a-InGaZnO4 (low density, 5.53 g/cc), O atom (neighbours Zn at 1.83 Å (which has 3 O), Ga at 1.84 Å (4 O), In at 2.15 Å (6 O); 3.07 Å from the defect) at an O vacancy (charge +2; the missing O was bonded to 1 Ga and 3 Zn; nearest metals Ga at 2.3 Å, Zn at 2.6 Å, Zn at 3.1 Å, Zn at 3.5 Å and Ga at 3.6 Å) by r²SCAN with a full core hole (remark: such values missed their lab check; a learned potential made the glass) → E_onset(with defect) − E_onset(without defect) for the same atom's O K-edge absorption -0.98 eV, O K-edge XAS centroid shift vs. the same atom in the defect-free structure -0.24 eV